- Pb2Ti3O8 (space group C2/m): r²SCAN, of the electrons alone, at long wavelengths refractive index anisotropy (Δn) 0.129, optical index n 2.391
- Ca1 Fe1 La1 O6 Ta1 (space group Pc, monoclinic): HSE06, on the structure from r²SCAN+U, of the electrons alone, at long wavelengths refractive index anisotropy (Δn) 0.025, optical index n 2.082
- scheelite-type hafnium germanate: PBE0, of the electrons alone, at long wavelengths refractive index anisotropy (Δn) 0.051, optical index n 2.024
- V3O7(OH) (space group P21/m): r²SCAN, of the electrons alone, at long wavelengths refractive index anisotropy (Δn) 0.520, optical index n 2.197